Q: What does DFT-PBE give for Ti5SnAs6 (C2/m, no. 12)?
A: The ⟨d⟩ from the As site to its 6 NNs is 2.661 Å.